Simulation summary

Calculations on a (100)-oriented surface of strontium indium arsenide (Sr2InAs2) (space group Cmc21, no. 36) (8.6 Å thick) with HSE06 (remark: doubtful: this k-mesh is coarse for a metal) yield an IP of 3.88 eV.
With PBEsol, we obtain for a neutral oxygen vacancy (4-fold site) in nickel oxide (Ni3O4) (space group Cmmm, no. 65) (28 atoms/cell) (remark: doubtful) a DOS within ~0.4 eV of EF of 0.517 states/eV per atom, a near-EF spin polarization of -3.41 %, a total spin moment per cell of 2.578 Bohr magnetons and a maximum local spin moment of 1.212 Bohr magnetons.
With HSE06, we obtain for Ti12Zn3Sn intermetallic (space group Im-3m, no. 229) (remark: doubtful: it includes the strain energy of another functional's geometry) a mixing enthalpy with respect to Pm-3m Ti3Sn and Pm-3m Ti3Zn of -3.848 meV/atom.
Calculations on a two-dimensional structure of ordered Sn0.75Ge0.25S0.25Se1.75 (space group Cm, no. 8) (2 ML) with rVV10 (remark: doubtful: the gap is so narrow that the bands may be inverted) yield an effective mass of electrons of 0.30 m₀.